Relaxed structures from a DFT study of these cases:
- (dimethylamino)dimethyl(3,3,3-trifluoropropyl)silane adsorbed on bare TiN(100)
- the reaction SiMe2(C2H4CF3)(NMe2) → C7H15F3NSi* + H* (by C-H scission, with the H going to the surface's N; SiMe2(C2H4CF3)(NMe2) = (dimethylamino)dimethyl(3,3,3-trifluoropropyl)silane) on bare TiN(100)
- the reaction SiMe2(C2H4CF3)(NMe2) → SiMe2(C2H4CF3)* + NMe2* (SiMe2(C2H4CF3)(NMe2) = (dimethylamino)dimethyl(3,3,3-trifluoropropyl)silane) on bare TiN(100)
- the reaction SiMe2(C2H4CF3)(NMe2) → C7H15F3NSi* + H* (by C-H scission, on the surface's metal atoms; SiMe2(C2H4CF3)(NMe2) = (dimethylamino)dimethyl(3,3,3-trifluoropropyl)silane) on bare TiN(100)

They can include metastable forms and reference structures, such as a clean host or a free molecule. Learned potentials proposed many of the starting structures, and made any amorphous part.

A slab (C7F3H16N53SiTi52), relaxed in r2SCAN+rVV10 with the first 52 atoms held:
132
Lattice="10.77 0 0 0 10.77 0 0 0 27.5" pbc="T T F"
N 0 0 6
Ti 2.071 0.414 6
N 4.142 0.828 6
Ti 6.214 1.243 6
N 8.285 1.657 6
Ti 10.356 2.071 6
N 1.657 2.485 6
Ti 3.728 2.9 6
N 5.799 3.314 6
Ti 7.87 3.728 6
N 9.942 4.142 6
Ti 1.243 4.557 6
N 3.314 4.971 6
Ti 5.385 5.385 6
N 7.456 5.799 6
Ti 9.527 6.214 6
N 0.828 6.628 6
Ti 2.9 7.042 6
N 4.971 7.456 6
Ti 7.042 7.87 6
N 9.113 8.285 6
Ti 0.414 8.699 6
N 2.485 9.113 6
Ti 4.557 9.527 6
N 6.628 9.942 6
Ti 8.699 10.356 6
Ti 0 0 8.112
N 2.071 0.414 8.112
Ti 4.142 0.828 8.112
N 6.214 1.243 8.112
Ti 8.285 1.657 8.112
N 10.356 2.071 8.112
Ti 1.657 2.485 8.112
N 3.728 2.9 8.112
Ti 5.799 3.314 8.112
N 7.87 3.728 8.112
Ti 9.942 4.142 8.112
N 1.243 4.557 8.112
Ti 3.314 4.971 8.112
N 5.385 5.385 8.112
Ti 7.456 5.799 8.112
N 9.527 6.214 8.112
Ti 0.828 6.628 8.112
N 2.9 7.042 8.112
Ti 4.971 7.456 8.112
N 7.042 7.87 8.112
Ti 9.113 8.285 8.112
N 0.414 8.699 8.112
Ti 2.485 9.113 8.112
N 4.557 9.527 8.112
Ti 6.628 9.942 8.112
N 8.699 10.356 8.112
Ti 2.074 0.41 10.215
N 4.141 0.827 10.232
Ti 6.208 1.241 10.215
N 8.284 1.653 10.228
Ti 10.356 2.08 10.224
N 1.658 2.486 10.231
Ti 3.726 2.898 10.212
N 5.803 3.317 10.236
Ti 7.883 3.751 10.234
N 9.94 4.147 10.232
Ti 1.224 4.564 10.239
N 3.315 4.971 10.239
Ti 5.401 5.391 10.232
N 7.462 5.805 10.247
Ti 9.527 6.22 10.238
N 0.823 6.624 10.249
Ti 2.883 7.041 10.234
N 4.974 7.458 10.24
Ti 7.081 7.87 10.243
Ti 0.382 8.677 10.242
N 2.479 9.111 10.237
Ti 4.563 9.528 10.217
N 6.629 9.939 10.233
Ti 8.704 10.323 10.203
N 0.001 10.767 10.235
N 9.116 8.277 10.282
Ti 0.016 0.031 12.23
Ti 4.141 0.828 12.228
Ti 8.264 1.639 12.207
Ti 1.683 2.479 12.221
Ti 5.798 3.296 12.228
Ti 3.336 4.958 12.233
Ti 4.942 7.468 12.23
Ti 2.497 9.136 12.225
Ti 6.598 9.955 12.233
Ti 9.955 4.026 12.255
Ti 7.363 5.79 12.258
Ti 0.921 6.648 12.262
N 8.688 10.395 12.3
N 2.078 0.417 12.386
N 6.206 1.245 12.379
N 10.364 2.055 12.37
N 3.732 2.896 12.383
N 7.86 3.719 12.375
N 1.26 4.55 12.375
N 5.382 5.383 12.4
N 2.902 7.047 12.403
N 7.035 7.873 12.364
N 0.417 8.705 12.37
N 4.552 9.533 12.388
Ti 9.088 8.419 12.495
N 9.542 6.172 12.701
Si 9.63 5.835 14.424
N 8.97 8.823 14.523
H 9.352 3.218 14.574
H 7.285 6.672 14.637
H 7.447 10.308 14.599
H 0.799 7.446 14.671
H 9.817 10.763 14.716
H 0.288 3.699 14.771
H 6.877 8.619 14.756
H 0.212 9.411 14.772
C 10.023 4.016 14.902
C 7.695 9.294 15.009
H 7.442 4.962 15.069
C 9.975 9.711 15.06
C 7.902 5.953 15.187
C 0.312 6.675 15.278
H 1.067 5.94 15.565
H 9.863 4.088 15.986
H 7.685 9.436 16.101
H 10.754 7.198 16.18
H 9.941 9.764 16.16
F 5.626 7.1 16.57
C 7.874 6.339 16.661
H 8.256 7.351 16.802
F 5.956 5.055 17.199
C 6.483 6.297 17.238
H 8.48 5.665 17.273
F 6.465 6.691 18.526

A slab (C7F3H16N53SiTi52), relaxed in r2SCAN+rVV10 with the first 52 atoms held:
132
Lattice="10.77 0 0 0 10.77 0 0 0 27.5" pbc="T T F"
N 0 0 6
Ti 2.071 0.414 6
N 4.142 0.828 6
Ti 6.214 1.243 6
N 8.285 1.657 6
Ti 10.356 2.071 6
N 1.657 2.485 6
Ti 3.728 2.9 6
N 5.799 3.314 6
Ti 7.87 3.728 6
N 9.942 4.142 6
Ti 1.243 4.557 6
N 3.314 4.971 6
Ti 5.385 5.385 6
N 7.456 5.799 6
Ti 9.527 6.214 6
N 0.828 6.628 6
Ti 2.9 7.042 6
N 4.971 7.456 6
Ti 7.042 7.87 6
N 9.113 8.285 6
Ti 0.414 8.699 6
N 2.485 9.113 6
Ti 4.557 9.527 6
N 6.628 9.942 6
Ti 8.699 10.356 6
Ti 0 0 8.112
N 2.071 0.414 8.112
Ti 4.142 0.828 8.112
N 6.214 1.243 8.112
Ti 8.285 1.657 8.112
N 10.356 2.071 8.112
Ti 1.657 2.485 8.112
N 3.728 2.9 8.112
Ti 5.799 3.314 8.112
N 7.87 3.728 8.112
Ti 9.942 4.142 8.112
N 1.243 4.557 8.112
Ti 3.314 4.971 8.112
N 5.385 5.385 8.112
Ti 7.456 5.799 8.112
N 9.527 6.214 8.112
Ti 0.828 6.628 8.112
N 2.9 7.042 8.112
Ti 4.971 7.456 8.112
N 7.042 7.87 8.112
Ti 9.113 8.285 8.112
N 0.414 8.699 8.112
Ti 2.485 9.113 8.112
N 4.557 9.527 8.112
Ti 6.628 9.942 8.112
N 8.699 10.356 8.112
Ti 2.071 0.401 10.23
N 4.141 0.827 10.242
Ti 6.212 1.25 10.234
N 8.284 1.653 10.245
Ti 10.35 2.07 10.225
N 1.653 2.486 10.236
Ti 3.729 2.898 10.228
N 5.798 3.317 10.245
Ti 7.866 3.737 10.234
Ti 1.236 4.582 10.23
N 3.31 4.973 10.233
Ti 5.382 5.382 10.227
N 7.462 5.802 10.242
Ti 9.544 6.245 10.233
Ti 2.862 7.044 10.225
N 4.973 7.457 10.239
Ti 7.083 7.873 10.216
Ti 0.393 8.669 10.242
Ti 4.556 9.528 10.23
N 6.63 9.942 10.239
Ti 8.71 10.324 10.228
N 0.002 10.763 10.245
N 9.938 4.149 10.25
N 0.828 6.627 10.254
N 9.118 8.283 10.267
N 2.478 9.11 10.25
Ti 10.769 0.003 12.235
Ti 4.14 0.829 12.242
Ti 8.277 1.669 12.236
Ti 1.652 2.479 12.222
Ti 9.94 4.132 12.244
Ti 3.321 4.975 12.228
Ti 7.452 5.8 12.235
Ti 4.969 7.46 12.217
Ti 6.625 9.942 12.229
Ti 5.788 3.321 12.266
N 2.927 7.048 12.32
N 7.026 7.867 12.328
Ti 2.497 9.118 12.262
N 2.069 0.416 12.388
N 6.213 1.242 12.39
N 10.352 2.069 12.392
N 3.721 2.898 12.366
N 7.868 3.73 12.393
N 1.244 4.534 12.36
N 5.385 5.396 12.364
N 9.526 6.202 12.376
Ti 0.841 6.601 12.422
N 0.415 8.71 12.368
N 4.562 9.527 12.39
N 8.695 10.368 12.352
Ti 9.116 8.28 12.587
N 8.914 8.303 14.526
H 2.609 3.739 14.603
H 4.019 5.899 14.65
H 8.117 6.372 14.744
H 3.089 8.741 14.683
F 5.325 3.683 14.851
H 9.94 10.1 14.871
Si 1.625 6.69 14.981
H 1.426 9.196 15.129
C 8.042 7.371 15.197
H 6.981 7.679 15.16
C 2.225 8.473 15.313
C 9.189 9.459 15.343
C 3.234 5.678 15.388
C 3.057 4.166 15.506
H 8.293 10.082 15.512
F 4.129 2.058 15.656
C 4.326 3.391 15.75
H 2.389 3.912 16.334
H 3.619 6.067 16.339
H 8.31 7.251 16.255
H 2.567 8.619 16.344
H 9.578 9.172 16.331
H 0.057 5.269 16.359
C 0.504 6.263 16.451
H 10.453 6.978 16.513
F 4.853 3.631 16.959
H 1.055 6.299 17.398

A slab (C7F3H16N53SiTi52), relaxed in r2SCAN+rVV10 with the first 52 atoms held:
132
Lattice="10.77 0 0 0 10.77 0 0 0 27.5" pbc="T T F"
N 0 0 6
Ti 2.071 0.414 6
N 4.142 0.828 6
Ti 6.214 1.243 6
N 8.285 1.657 6
Ti 10.356 2.071 6
N 1.657 2.485 6
Ti 3.728 2.9 6
N 5.799 3.314 6
Ti 7.87 3.728 6
N 9.942 4.142 6
Ti 1.243 4.557 6
N 3.314 4.971 6
Ti 5.385 5.385 6
N 7.456 5.799 6
Ti 9.527 6.214 6
N 0.828 6.628 6
Ti 2.9 7.042 6
N 4.971 7.456 6
Ti 7.042 7.87 6
N 9.113 8.285 6
Ti 0.414 8.699 6
N 2.485 9.113 6
Ti 4.557 9.527 6
N 6.628 9.942 6
Ti 8.699 10.356 6
Ti 0 0 8.112
N 2.071 0.414 8.112
Ti 4.142 0.828 8.112
N 6.214 1.243 8.112
Ti 8.285 1.657 8.112
N 10.356 2.071 8.112
Ti 1.657 2.485 8.112
N 3.728 2.9 8.112
Ti 5.799 3.314 8.112
N 7.87 3.728 8.112
Ti 9.942 4.142 8.112
N 1.243 4.557 8.112
Ti 3.314 4.971 8.112
N 5.385 5.385 8.112
Ti 7.456 5.799 8.112
N 9.527 6.214 8.112
Ti 0.828 6.628 8.112
N 2.9 7.042 8.112
Ti 4.971 7.456 8.112
N 7.042 7.87 8.112
Ti 9.113 8.285 8.112
N 0.414 8.699 8.112
Ti 2.485 9.113 8.112
N 4.557 9.527 8.112
Ti 6.628 9.942 8.112
N 8.699 10.356 8.112
Ti 2.071 0.414 10.225
N 4.143 0.83 10.241
Ti 6.215 1.244 10.226
N 8.286 1.655 10.241
Ti 10.356 2.068 10.223
N 1.656 2.486 10.24
Ti 3.727 2.906 10.231
N 5.798 3.315 10.241
Ti 7.868 3.733 10.223
N 9.941 4.144 10.239
Ti 1.246 4.561 10.231
N 3.313 4.972 10.239
Ti 5.38 5.386 10.232
N 7.456 5.8 10.237
Ti 9.53 6.23 10.242
N 0.826 6.628 10.23
Ti 2.892 7.036 10.229
N 4.973 7.457 10.241
Ti 7.06 7.872 10.235
Ti 0.398 8.692 10.247
N 2.483 9.112 10.238
Ti 4.561 9.527 10.224
N 6.63 9.941 10.237
Ti 8.702 10.339 10.24
N -0.001 10.768 10.24
N 9.114 8.284 10.257
Ti 0 0.006 12.234
Ti 4.142 0.83 12.235
Ti 8.283 1.662 12.233
Ti 1.657 2.487 12.237
Ti 5.799 3.313 12.237
Ti 9.94 4.132 12.227
Ti 7.453 5.792 12.231
Ti 0.833 6.622 12.236
Ti 4.966 7.457 12.228
Ti 2.493 9.121 12.224
Ti 6.626 9.948 12.231
Ti 3.314 4.97 12.254
Ti 9.116 8.276 12.337
N 2.073 0.416 12.393
N 6.214 1.244 12.396
N 10.356 2.072 12.396
N 3.728 2.898 12.392
N 7.87 3.726 12.397
N 1.241 4.553 12.374
N 5.386 5.387 12.395
N 9.527 6.2 12.385
N 2.904 7.048 12.382
N 7.031 7.871 12.372
N 0.423 8.701 12.394
N 4.556 9.529 12.396
N 8.699 10.364 12.388
H 1.486 7.179 14.474
H 7.224 6.886 14.632
H 0.841 10.035 14.643
H 0.155 6.02 14.682
F 3.235 5.153 14.838
H 7.075 9.183 14.77
H 8.742 6.018 14.948
N 8.893 8.136 14.909
H 8.496 10.216 14.995
C 0.777 6.759 15.203
C 8.152 6.896 15.215
C 8.036 9.275 15.291
F 1.551 3.879 15.377
C 0.51 9.82 15.663
C 2.352 4.856 15.834
Si 10.439 8.167 15.808
H 10.653 10.644 16.01
C 1.584 6.065 16.301
H 7.874 6.834 16.276
H 1.409 9.818 16.288
H 7.817 9.287 16.368
H 2.317 6.742 16.746
F 3.086 4.329 16.834
H 0.943 5.709 17.111
C 10.083 7.886 17.631
H 9.671 6.899 17.848
H 9.381 8.629 18.019
H 0.235 7.99 18.21
